crystal	system	theory	remark	quadrupole coupling C_Q of ⁷¹Ga [MHz]
non-crystalline InGaZnO4	Ga atom (bonded to 5 O; 3.78 Å from the defect) at an O vacancy holding two H (charge +2; as one H on metal and a hydroxyl; the missing O was bonded to 2 In and 1 Ga; nearest metals Ga at 1.8 Å, In at 2.1 Å, In at 3.0 Å, Ga at 3.7 Å and Ga at 3.7 Å)	LAK on r2SCAN geometries	such values missed their lab check; a learned potential made the glass	16.4